Simulation summary

formula; space group; case; theory; remark; isotropic ⁶⁹Ga hyperfine coupling a [MHz]; axial ⁶⁹Ga hyperfine coupling b (A∥ = a + 2b) [MHz]
α-GaN; -; complex of a Fe-for-Ga substitution and a F-for-N substitution, charge +1, spin 2, about Cs symmetry, nucleus: Ga with 4 N at 1.94 to 1.96 Å, 2.88 Å from the atom with the most spin, mean of 2 alike; r²SCAN on HSE06 geometries; "the isotropic part lacks core polarization; in a test radical the isotropic part was over 25% off the all-electron value"; 9.68; 0.89
β-Ga2O3; C2/m; Al on Ga's site next to Be on Ga's site, charge 0, spin 1/2, on the Ga site with 4 O at a mean 1.84 Å and the Ga site with 6 O at a mean 2.00 Å, about C1 symmetry, nucleus: Ga with 6 O at 1.94 to 2.09 Å, 4.2 Å from the atom with the most spin; DD-PBE0 on HSE06 geometries; the isotropic part lacks core polarization; -3.03; 0.23
zinc-blende GaAs; F4̄3m; complex of Ga on the As site and Ga on the As site, charge -1, spin 1/2, about C1 symmetry, nucleus: Ga with 3 As at 2.45 Å and 1 Ga at 2.55 Å, 2.55 Å from the atom with the most spin; DFT-HSE06; "sensitive to the k-mesh; the isotropic part lacks core polarization"; 269; 61.5